At the SOGGA level, the (101̄0) surface plane of Au₂YMg (P6₃/mmc) (12.0 Å thin film) shows a work function of 3.65 eV.
According to SOGGA, a (001) film of Mn₆MoTi₅ (thickness ≈ 12 Å, indexed as {110} in the underlying cubic cell) has a work function of 4.60 eV.
At the GGA-PBEsol level, the (0001) surface plane of β-Po (12.6 Å thin film) shows a work function of 4.44 eV.
According to HSE06 hybrid DFT, the (110) surface of Pt4Pd5Zn (Pmmm) (9.0 Å film) has a work function of 5.33 eV.
According to HSE06 hybrid DFT, the (001) surface of Hf4AuS8 (F-43m) (15.6 Å film) has a computed band gap of 0.00 eV.
At the GGA-PBEsol level, MoPO4F (C2/c) shows an energy of formation of -2.14 eV per atom.
At the GGA-PBEsol level, Tl₂YAcSe₄ (P2/m) shows a computed widest gap near the Fermi level of 1.125 eV and a computed gap between filled and empty levels of 1.125 eV.
At the DFT-LDA level, the (112̄0) surface plane of Al₄PAs₃ (P3m1) (4.0 Å thin film) shows a computed smallest direct gap of 2.220 eV.